Calculated properties

1. Au1 In2 [Fm$\bar{3}$m, No. 225], -1.6% uniaxial strain parallel to [111]: PET-OMAD-S (machine-learned potential) energy relative to the unstrained cell 0.958 meV/atom, uniaxial stress, positive in tension -0.849 GPa
2. scheelite-type calcium molybdate [I4$_1$/a, No. 88], +1% uniaxial strain parallel to [001]: DFT (LDA) energy relative to the unstrained cell 0.435 meV/atom, uniaxial stress, positive in tension 1.131 GPa
3. moganite (silica) [C2/c, No. 15], +1.5% isotropic strain within the (010) plane: BKS (force field) (remark: doubtful) energy relative to the unstrained cell 3.391 meV/atom, mean in-plane stress, positive in tension 2.974 GPa
4. ordered CdS$_{0.25}$Se$_{0.75}$ [R3m, No. 160], +1% isotropic strain within the (0001) plane: DFT-PBEsol energy relative to the unstrained cell 1.494 meV/atom, mean in-plane stress, positive in tension 0.875 GPa
5. zinc-blende ZnSe [F-43m], -1.5% uniaxial strain along [001]: PET-OMat-S (machine-learned potential) energy relative to the unstrained cell 0.700 meV/atom, uniaxial stress, positive in tension -0.654 GPa
6. Hf1 Te6 Ti2 [P$\bar{3}$1m, No. 162], ε$_{biax}$ = -3% in the (0001) plane, all other strains zero: r2SCAN+rVV10 (remark: doubtful) energy relative to the unstrained cell 17.39 meV/atom
7. Cs2K2Mg4SbAs3 [I4mm], +0.75% biaxial strain in the (001) plane: PET-OMAD-S (machine-learned potential) energy relative to the unstrained cell 0.533 meV/atom, mean in-plane stress, positive in tension 0.366 GPa
8. La1 Na1 Se4 Sr2 [P2/m, No. 10], -1% isotropic strain within the (001) plane: vdW-DF energy relative to the unstrained cell 1.367 meV/atom, mean in-plane stress, positive in tension -0.722 GPa